Boltzmann equation in r2SCAN predicts that lithium aluminum disulfide in I-42d, #122 (temperature: 300) has an average lattice thermal conductivity at 300 K from the Boltzmann transport equation with r2SCAN of 20.97 W/m·K, a smallest principal value of the lattice thermal conductivity tensor at 300 K calculated with the r²SCAN functional of 18.7 W/m·K, a κ_L,max/κ_L,min at 300 K (r2SCAN, BTE) of 1.36, a ⟨Γ/ω⟩ (phonon BTE, r2SCAN, 300 K) of 0.79 % and a wave-like tunneling fraction of the lattice thermal conductivity at 300 K from the Boltzmann transport equation with r2SCAN of 1.11 %.